Computed values

r2SCAN+D4 run on TeSeO6 (space group C2, #5), two-dimensional crystal, 1L finished: electron affinity (EA) = 6.38 eV
PBEsol run on SiHfO4(1 0 0) (space group P4/nbm, #125), 5.0 Å thick film finished: electron affinity (EA) = 3.00 eV
r2SCAN run on Sc2AlN3(0 0 1) (space group I4/mmm, #139), 13.1 Å thick film finished: electron affinity (EA) = 2.60 eV
HSE06@PBE run on beta-Y2Si2O7(1 1 0), 10.8 Å thick film finished: electron affinity (EA) = 1.77 eV
optB88-vdW run on PbSnO2Cl2 (space group Pc), sheet, 2 layers finished: electron affinity (EA) = 5.13 eV
LDA run on CuAgS(0 1 0) (space group Cmcm, #63), 6.7 Å thick film finished: electron affinity (EA) = 4.71 eV
WC run on Ga2Se3, slab cut parallel to the (010) plane, approximately 12 Å thick finished: electron affinity (EA) = 3.94 eV
PBEsol+D3(BJ) run on ZnCdO2(1 0 0) (space group Pmn21, #31), 5.1 Å thick film finished: electron affinity (EA) = 4.57 eV